DFT results

Within HSE06 on r2SCAN+rVV10 geometries, an SnS-type monolayer of GeS (at +2% strain along the armchair axis with the other axis held, relaxed from a polar start) (remark: not checked against measurements) is found to have an in-plane polarization P_2D of 552 pC/m and a cation effective charge over the full polar displacement of 3.9 e.